First-principles data

DFT-r2SCAN predicts that Ag3As (space group P6_3/mmc, no. 194) has a lattice constant a of 5.881 Å and a lattice constant c of 4.739 Å.
DFT-PBEsol gives Pb substituting for Al in InAlSb2 (space group R3m) (1 in 7) a lattice constant a of 4.529 Å, a lattice constant c of 22.11 Å, a mean distance from the doped site to its 4 nearest neighbours of 2.964 Å and a change in volume per atom of 2.861 %.
DFT-r2SCAN predicts that Sb substituting for Si (next to 3 Ge, 5 Mo and 2 Si) in Mo3GeSi5 (space group Fmm2) (1 in 15) has a lattice constant a of 4.602 Å, a lattice constant b of 13.80 Å, a lattice constant c of 7.944 Å, a mean distance from the doped site to its 10 nearest neighbours of 2.714 Å and a change in volume per atom of 2.784 %.
DFT-r2SCAN predicts that N replacing O (N_O) (site 3 of 6) in TaVO5 (space group Pmm2, no. 25) (with 10% nitrogen) has a lattice constant a of 3.729 Å, a lattice constant b of 12.57 Å, a lattice constant c of 3.889 Å, a mean distance from the doped site to its nearest neighbour of 1.709 Å and a change in volume per atom of 0.464 %.
DFT-PBE gives B substituting for N (site 2 of 2) in Hf5C2N3 (space group C2/m) (1 in 9) a lattice constant a of 5.638 Å, a lattice constant b of 3.257 Å, a lattice constant c of 13.40 Å, a mean distance from the doped site to its 6 nearest neighbours of 2.327 Å and a change in volume per atom of 1.247 %.
DFT-PBEsol predicts that S replacing N (S_N) in Ga2NAs (space group R3m, no. 160) (with 25% sulfur) has a lattice constant a of 3.763 Å, a lattice constant c of 18.23 Å, a mean distance from the doped site to its 4 nearest neighbours of 2.520 Å and a change in volume per atom of 9.468 %.
DFT (LDA) gives a two-dimensional (2D) nanosheet of ZrSnSe4 a lattice constant a of 3.710 Å, a lattice constant b of 6.590 Å, a mean distance to the nearest neighbour of 2.663 Å, a height between the outermost atoms of 3.170 Å and a mean distance from Sn to its 6 nearest neighbours of 2.698 Å.
DFT-PBEsol predicts that S replacing As (S_As) in Ca2AsH (space group P4/mmm, no. 123) (site fraction 1/8) has a lattice constant a of 4.682 Å, a lattice constant c of 3.814 Å, a mean distance from the doped site to its 8 nearest neighbours of 3.042 Å and a change in volume per atom of -1.540 %.
DFT-PBE gives a sheet of MoTe2 a lattice constant a of 3.566 Å and a height between the outermost atoms of 3.624 Å.
r2SCAN+D3(BJ) predicts that Br replacing Te (Br_Te) in In3GaTeSe3 (space group P3m1, no. 156) (site fraction 1/4) has a lattice constant a of 4.016 Å, a lattice constant c of 16.95 Å, a mean distance from the doped site to its 3 nearest neighbours of 2.834 Å and a change in volume per atom of -0.759 %.
DFT-PBEsol gives FePtPdNi (space group Pmmm, no. 47) a lattice constant a of 3.623 Å, a lattice constant b of 3.786 Å and a lattice constant c of 3.805 Å.
PBE+D3(BJ) gives ordered AlSe0.5S0.5 (space group P-6m2, no. 187) a lattice constant a of 3.637 Å and a lattice constant c of 15.99 Å.